Simulation summary

low-density amorphous InGaZnO4 (5.24 g/cm³), O atom (bonded to 3 In and 1 Zn; 3.48 Å from the defect) at interstitial H (charge -1; as a hydroxyl; nearest metals Zn at 2.4 Å, Ga at 2.6 Å, In at 2.6 Å, In at 2.7 Å and Ga at 2.9 Å) by DFT-r2SCAN (remark: such values missed their lab check; a learned potential made the glass; metals trap two of the electrons, and in HSE06 such forms are almost never as stable as charge +1) => ¹⁷O NMR quadrupolar coupling parameter C_Q 3.73 MHz, EFG asymmetry parameter η 0.25